{"formula": "Ag2CuAl", "sg": "P4mm", "case": "Al-site Sn, 1 in 8", "xc": "optPBE-vdW", "D(E) averaged from about 0.4 eV below to about 0.4 eV above EF [states/eV per atom]": 0.256}
{"formula": "AuSnBi", "sg": "F-43m", "xc": "r²SCAN", "D(E) averaged from about 0.4 eV below to about 0.4 eV above EF [states/eV per atom]": 0.376}
{"formula": "BaPd3O4", "sg": "Pm-3n", "xc": "GGA-PBEsol", "D(E) averaged from about 0.4 eV below to about 0.4 eV above EF [states/eV per atom]": 0.374}
{"formula": "Nb2W2S5Se3", "sg": "Pm", "case": "S-site P (site 2 of 5), 1 in 10", "xc": "r2SCAN+D3(BJ)", "D(E) averaged from about 0.4 eV below to about 0.4 eV above EF [states/eV per atom]": 0.477}